Simulation summary

Task: estimate the DFT (r2SCAN) result for Ni₄Zn₃ (space group R-3).
Answer: imaginary part of the interband dielectric function at 3 eV 7.4 and imaginary part of the interband dielectric function at 5 eV 7.9

Task: estimate the r2SCAN+rVV10 result for Cs₂KSn₂Cl₇ (space group I4/mmm).
Answer: mh* (ab plane) 0.17 m_0

Task: estimate the DFT (r2SCAN) result for SrPd2Ag10 (space group Fmmm).
Answer: 4d-projected electron count per Pd site in the occupied bands 9.5, centre of gravity of the occupied Pd 4d states with respect to the Fermi energy -2.37 eV, 4d-projected electron count per Ag site in the occupied bands 9.9 and centre of gravity of the occupied Ag 4d states with respect to the Fermi energy -4.71 eV

Task: estimate the DFT (r2SCAN) result for Zr₂RhZn₁₆ (space group R3m).
Answer: elastic stiffness C11 202 GPa, elastic stiffness C12 80.0 GPa, elastic stiffness C13 69.7 GPa, elastic stiffness C33 199 GPa, elastic stiffness C44 59.1 GPa and elastic stiffness C14 -4.9 GPa

Task: estimate the DFT (r2SCAN) result for Mg2CuAl (space group P4mm).
Answer: unsigned quadrupole coupling constant (QCC) of Al 0.580 MHz and highest NQR transition frequency for Al 0.174 MHz

Task: estimate the DFT (r2SCAN) result for LaAgAl5 (space group P4/mmm).
Answer: main component Vzz of the EFG tensor at La 1.65 ×10²¹ V/m², La quadrupolar asymmetry parameter ηQ 0.00, unsigned quadrupole coupling constant (QCC) of La 8.21 MHz and highest NQR transition frequency for La 1.76 MHz

Task: estimate the DFT (r2SCAN) result for CaScNi2Ge2 (space group P-3m1).
Answer: average interband ε₂ between 800 and 2500 nm 17

Task: estimate the r2SCAN+rVV10 result for K₂CuBr₅ (space group I4mm).
Answer: electron DOS effective mass 2.0 m_0, CB effective density of states at 300 K 7.2e+19 cm^-3, energy difference between the first and second conduction bands 3.72 eV, valence-band hole effective mass 1.4 m_0, density-of-states mass md* for holes 5.2 m_0 and valence-band effective DOS at 300 K 3e+20 cm^-3